DFT results

With DFT-PBEsol, we obtain for Hf2TaNbC4 (P4/mmm) an elastic stiffness coefficient c33 of 664.0 GPa, an elastic stiffness coefficient c44 of 187.7 GPa, an isotropic Poisson ratio (VRH) of 0.201, a vL (polycrystal) of 6.890 km s⁻¹, an aggregate shear-wave velocity VS of 4.214 km s⁻¹ and a Debye temperature from elastic constants of 613.0 K.
Calculations on HfNbC (R3m) with optB88-vdW (remark: doubtful: it includes the strain energy of another functional's geometry) yield an enthalpy of formation of -0.62 eV/atom.
Calculations on rock-salt NaF (Fm-3m) with DFT-PBEsol (remark: doubtful) yield an orientation-averaged phonon thermal conductivity at 300 K of 15.88 W/(m K) and a mean phonon thermal conductivity κph at 300 K, excluding phonon-isotope scattering of 15.88 W/(m K). Measurements on it find a thermal conductivity of 10.5 W/(m K) (polycrystal, 273 K, pressed compact).
Calculations on AlB2-type HfB2 (P6/mmm) with vdW-DF-cx yield a mean density of states in a window of roughly ±0.2 eV centred on EF of 0.099 states/eV per atom, an intraband plasma frequency ωp (isotropic average) of 4.665 eV, an in-plane Drude plasma frequency of 4.739 eV, a Drude plasma frequency for light polarized along c of 4.514 eV, a direction-averaged ρλ of 22.12 10⁻¹⁶ Ω m² and a (ρλ)_ab of 21.42 10⁻¹⁶ Ω m².